compound	space group	method	result
SbSe₃V	Pnma, #62	r2SCAN+rVV10	V 3d electron count per atom (filled states) 3.7; centre of gravity of the occupied V 3d states with respect to the top of the valence band -1.70 eV; Sb 5s electron count per atom (filled states) 1.9; centre of gravity of the occupied Sb 5s states with respect to the top of the valence band -8.93 eV; Sb 5p electron count per atom (filled states) 2.5; Se 4p electron count per atom (filled states) 4.5
BaCu2Ge	Pmmn	DFT-r2SCAN	Ba 5p electron count per atom (filled states) 6.0; centroid of the occupied Ba 5p PDOS (E_F = 0) -14.22 eV; Cu 3d electron count per atom (filled states) 9.8; centroid of the occupied Cu 3d PDOS (E_F = 0) -3.34 eV; Ge 4s electron count per atom (filled states) 1.6; centroid of the occupied Ge 4s PDOS (E_F = 0) -8.84 eV
FInO₅Te₂	C222₁, #20	DFT-r2SCAN	In 5s electron count per atom (filled states) 0.5; centre of gravity of the occupied In 5s states with respect to the top of the valence band -5.49 eV; In 5p electron count per atom (filled states) 0.7; centre of gravity of the occupied In 5p states with respect to the top of the valence band -3.97 eV; Te 5s electron count per atom (filled states) 1.4; centre of gravity of the occupied Te 5s states with respect to the top of the valence band -7.89 eV
intermetallic Ta₁₄NbV	Cmmm, #65	DFT-r2SCAN	Ta 5d electron count per atom (filled states) 4.0; centroid of the occupied Ta 5d PDOS (E_F = 0) -1.74 eV; Nb 4d electron count per atom (filled states) 4.4; centroid of the occupied Nb 4d PDOS (E_F = 0) -1.70 eV; V 3d electron count per atom (filled states) 3.8; centroid of the occupied V 3d PDOS (E_F = 0) -1.41 eV
skutterudite Ir₂Se₃Sn₃	-	DFT-r2SCAN	Se 4p electron count per atom (filled states) 4.4; centre of gravity of the occupied Se 4p states with respect to the top of the valence band -3.92 eV
yttrium actinium plutonium oxide YAcPuO₆	P-31c, #163	r2SCAN+U	Y 4d electron count per atom (filled states) 1.1; centre of gravity of the occupied Y 4d states with respect to the top of the valence band -2.88 eV; Ac 6d electron count per atom (filled states) 0.9; centre of gravity of the occupied Ac 6d states with respect to the top of the valence band -3.00 eV; Ac 5f electron count per atom (filled states) 0.4; centre of gravity of the occupied Ac 5f states with respect to the top of the valence band -2.30 eV
intermetallic Ag₄Zn₇Ga	P-3m1, #164	DFT-r2SCAN	Ag 4d electron count per atom (filled states) 9.9; centroid of the occupied Ag 4d PDOS (E_F = 0) -5.36 eV; Zn 3d electron count per atom (filled states) 10; centroid of the occupied Zn 3d PDOS (E_F = 0) -7.81 eV; Ga 4s electron count per atom (filled states) 1.4; centroid of the occupied Ga 4s PDOS (E_F = 0) -5.94 eV
NiSi4P4	P1	DFT-r2SCAN	Ni 3d electron count per atom (filled states) 8.8; centroid of the occupied Ni 3d PDOS (E_F = 0) -2.89 eV; Si 3p electron count per atom (filled states) 2.6; P 3p electron count per atom (filled states) 3.6; centroid of the occupied P 3p PDOS (E_F = 0) -4.77 eV
intermetallic SrLaGa₄	Immm, #71	DFT-r2SCAN	La 5d electron count per atom (filled states) 1.9; centroid of the occupied La 5d PDOS (E_F = 0) -1.86 eV; La 4f electron count per atom (filled states) 0.1; centroid of the occupied La 4f PDOS (E_F = 0) -1.34 eV; Ga 4s electron count per atom (filled states) 1.0; centroid of the occupied Ga 4s PDOS (E_F = 0) -6.58 eV
rubidium thallium chloride RbTlCl₂	P4/mmm, #123	r2SCAN+rVV10	Rb 4p electron count per atom (filled states) 6.0; centre of gravity of the occupied Rb 4p states with respect to the top of the valence band -9.62 eV; Tl 6s electron count per atom (filled states) 1.9; centre of gravity of the occupied Tl 6s states with respect to the top of the valence band -3.66 eV; Tl 6p electron count per atom (filled states) 0.8; Cl 3p electron count per atom (filled states) 5.6
mercury aluminum selenide Hg₃Al₂Se₆	R3, #146	r2SCAN+rVV10	Hg 5d electron count per atom (filled states) 10; centre of gravity of the occupied Hg 5d states with respect to the top of the valence band -6.55 eV; Al 3p electron count per atom (filled states) 1.6; Se 4p electron count per atom (filled states) 4.8; centre of gravity of the occupied Se 4p states with respect to the top of the valence band -2.56 eV
intermetallic RuRh₄Ga₅	P4/mmm, #123	DFT-r2SCAN	Ga 4p electron count per atom (filled states) 2.0; centroid of the occupied Ga 4p PDOS (E_F = 0) -4.67 eV
CHo₂N₂O₂	P-3m1, #164	DFT-r2SCAN	N 2p electron count per atom (filled states) 3.9; centre of gravity of the occupied N 2p states with respect to the top of the valence band -2.96 eV
intermetallic Ca₂NiPdSn₄	Amm2, #38	DFT-r2SCAN	Ni 3d electron count per atom (filled states) 9.0; centroid of the occupied Ni 3d PDOS (E_F = 0) -1.91 eV; Pd 4d electron count per atom (filled states) 9.4; centroid of the occupied Pd 4d PDOS (E_F = 0) -3.73 eV; Sn 5s electron count per atom (filled states) 1.6; centroid of the occupied Sn 5s PDOS (E_F = 0) -7.55 eV
GeO₁₂Rb₂Te₃	R-3m, #166	DFT-r2SCAN	Rb 4p electron count per atom (filled states) 6.0; centre of gravity of the occupied Rb 4p states with respect to the top of the valence band -8.33 eV; Ge 4s electron count per atom (filled states) 0.5; centre of gravity of the occupied Ge 4s states with respect to the top of the valence band -8.11 eV; Ge 4p electron count per atom (filled states) 1.0; centre of gravity of the occupied Ge 4p states with respect to the top of the valence band -5.09 eV
C₁₄H₁₃N₅O₅	P-1, #2	r2SCAN+rVV10	N 2p electron count per atom (filled states) 3.1; centre of gravity of the occupied N 2p states with respect to the top of the valence band -5.46 eV
C₅H₃N₃O₅	Pna2₁, #33	r2SCAN+rVV10	C 2p electron count per atom (filled states) 2.4; centre of gravity of the occupied C 2p states with respect to the top of the valence band -5.40 eV; H 1s electron count per atom (filled states) 0.6; centre of gravity of the occupied H 1s states with respect to the top of the valence band -6.58 eV; O 2p electron count per atom (filled states) 4.4; centre of gravity of the occupied O 2p states with respect to the top of the valence band -3.13 eV
cubic tripotassium antimonide	Fm-3m, #225	r2SCAN+rVV10	K 3p electron count per atom (filled states) 6.0; centre of gravity of the occupied K 3p states with respect to the top of the valence band -14.78 eV; Sb 5s electron count per atom (filled states) 1.8; centre of gravity of the occupied Sb 5s states with respect to the top of the valence band -7.20 eV; Sb 5p electron count per atom (filled states) 4.8; centre of gravity of the occupied Sb 5p states with respect to the top of the valence band -0.33 eV
AsK₂LiO₄	C2/m, #12	DFT-r2SCAN	O 2p electron count per atom (filled states) 5.1; centre of gravity of the occupied O 2p states with respect to the top of the valence band -1.53 eV
C6H3Ag2ClO4S	P21/c	r2SCAN+rVV10	Ag 4d electron count per atom (filled states) 9.9; centre of gravity of the occupied Ag 4d states with respect to the top of the valence band -2.29 eV; H 1s electron count per atom (filled states) 0.7; centre of gravity of the occupied H 1s states with respect to the top of the valence band -6.41 eV; C 2p electron count per atom (filled states) 2.6; centre of gravity of the occupied C 2p states with respect to the top of the valence band -5.37 eV
intermetallic Ca₂Rh₂Sn	Immm, #71	DFT-r2SCAN	Rh 4d electron count per atom (filled states) 8.7; centroid of the occupied Rh 4d PDOS (E_F = 0) -2.05 eV; Sn 5s electron count per atom (filled states) 1.6; centroid of the occupied Sn 5s PDOS (E_F = 0) -7.85 eV; Sn 5p electron count per atom (filled states) 3.0; centroid of the occupied Sn 5p PDOS (E_F = 0) -3.14 eV
Nb₃Sb₂Te₅	I-43m, #217	DFT-r2SCAN	Nb 4d electron count per atom (filled states) 4.4; centre of gravity of the occupied Nb 4d states with respect to the top of the valence band -1.94 eV; Sb 5s electron count per atom (filled states) 1.7; centre of gravity of the occupied Sb 5s states with respect to the top of the valence band -8.83 eV; Sb 5p electron count per atom (filled states) 3.2; centre of gravity of the occupied Sb 5p states with respect to the top of the valence band -2.64 eV
intermetallic ZrCo₆Ga₆	Immm, #71	DFT-r2SCAN	Zr 4d electron count per atom (filled states) 3.2; centroid of the occupied Zr 4d PDOS (E_F = 0) -2.70 eV; Co 3d electron count per atom (filled states) 7.8; centroid of the occupied Co 3d PDOS (E_F = 0) -2.83 eV; Ga 4s electron count per atom (filled states) 1.1; centroid of the occupied Ga 4s PDOS (E_F = 0) -7.13 eV
Hf2MnCoIr2Al2	P-4m2	DFT-r2SCAN	Hf 5d electron count per atom (filled states) 3.2; centroid of the occupied Hf 5d PDOS (E_F = 0) -3.19 eV; Mn 3d electron count per atom (filled states) 5.6; centroid of the occupied Mn 3d PDOS (E_F = 0) -3.22 eV; Co 3d electron count per atom (filled states) 7.8; centroid of the occupied Co 3d PDOS (E_F = 0) -2.28 eV
Ba3Rh2Sn4	C2/m	DFT-r2SCAN	Ba 5p electron count per atom (filled states) 6.0; centroid of the occupied Ba 5p PDOS (E_F = 0) -13.93 eV; Rh 4d electron count per atom (filled states) 8.6; centroid of the occupied Rh 4d PDOS (E_F = 0) -2.26 eV; Sn 5s electron count per atom (filled states) 1.6; centroid of the occupied Sn 5s PDOS (E_F = 0) -7.30 eV
intermetallic ZrAu₃Al₂	P6₃/mmc, #194	DFT-r2SCAN	Zr 4d electron count per atom (filled states) 3.2; centroid of the occupied Zr 4d PDOS (E_F = 0) -2.53 eV; Au 5d electron count per atom (filled states) 9.6; centroid of the occupied Au 5d PDOS (E_F = 0) -5.77 eV; Al 3p electron count per atom (filled states) 2.5; centroid of the occupied Al 3p PDOS (E_F = 0) -4.16 eV
intermetallic EuAuIn	Pnma, #62	DFT-r2SCAN	In 5s electron count per atom (filled states) 1.2; centroid of the occupied In 5s PDOS (E_F = 0) -5.70 eV; In 5p electron count per atom (filled states) 2.2; centroid of the occupied In 5p PDOS (E_F = 0) -2.49 eV
MoNi6Ga	P4/mmm	DFT-r2SCAN	Mo 4d electron count per atom (filled states) 5.3; centroid of the occupied Mo 4d PDOS (E_F = 0) -3.88 eV; Ni 3d electron count per atom (filled states) 8.8; centroid of the occupied Ni 3d PDOS (E_F = 0) -2.40 eV; Ga 4s electron count per atom (filled states) 1.3; centroid of the occupied Ga 4s PDOS (E_F = 0) -7.87 eV
hafnium cobalt germanide HfCo₆Ge₆	P6/mmm, #191	DFT-r2SCAN	Hf 5d electron count per atom (filled states) 3.3; centroid of the occupied Hf 5d PDOS (E_F = 0) -3.46 eV; Co 3d electron count per atom (filled states) 8.0; centroid of the occupied Co 3d PDOS (E_F = 0) -1.90 eV; Ge 4s electron count per atom (filled states) 1.4; centroid of the occupied Ge 4s PDOS (E_F = 0) -9.46 eV
intermetallic Ce₆PuCoTl₂	Fm-3m, #225	DFT-r2SCAN	Ce 5d electron count per atom (filled states) 2.4; centroid of the occupied Ce 5d PDOS (E_F = 0) -1.58 eV; Ce 4f electron count per atom (filled states) 1.1; centroid of the occupied Ce 4f PDOS (E_F = 0) -0.73 eV; Pu 6d electron count per atom (filled states) 2.1; centroid of the occupied Pu 6d PDOS (E_F = 0) -2.01 eV
NaSbTe₂	R-3m, #166	r2SCAN+rVV10	Sb 5s electron count per atom (filled states) 2.0; centre of gravity of the occupied Sb 5s states with respect to the top of the valence band -8.46 eV; Sb 5p electron count per atom (filled states) 2.6; Te 5s electron count per atom (filled states) 1.8; centre of gravity of the occupied Te 5s states with respect to the top of the valence band -10.71 eV; Te 5p electron count per atom (filled states) 4.6
Ho4Ni2InGe4	C2/m	DFT-r2SCAN	In 5p electron count per atom (filled states) 2.1; centroid of the occupied In 5p PDOS (E_F = 0) -3.04 eV; Ge 4s electron count per atom (filled states) 1.3; centroid of the occupied Ge 4s PDOS (E_F = 0) -9.02 eV; Ge 4p electron count per atom (filled states) 3.1; centroid of the occupied Ge 4p PDOS (E_F = 0) -3.01 eV